DFT results

transition-state theory on r2SCAN+rVV10 run on SiO2(101) (α-cristobalite, 4.9 single silanols/nm²), reaction La-O-H* + Zr(NMe2)4 → La-O-Zr(NMe2)3* + HNMe2 (next cycle's ligand exchange; following O-H* + LaCp3 → O-La(C5H5)2* + CpH and then O-La(C5H5)2* + H2O → O-La(C5H5)(OH)* + CpH and then O-La(C5H5)(OH)* + H2O → O-La(OH)2* + CpH; the grafted La is bonded to two O and two OH of the surface), slab area 1.63 nm² per cell (remark: this method missed its lab check on barriers; a barrierless path may exist; a lower path may exist; other bonds change too; the starting surface has a lower form) finished: log10 of the rate constant of crossing the barrier in s⁻¹ (from the adsorbed state, 100 °C) = 0.8, log10 of the rate constant of crossing the barrier in s⁻¹ (from the adsorbed state, 200 °C) = 3.1, log10 of the rate constant of crossing the barrier in s⁻¹ (from the adsorbed state, 300 °C) = 4.7, log10 of the rate constant of crossing the barrier in s⁻¹ (from the adsorbed state, 400 °C) = 5.8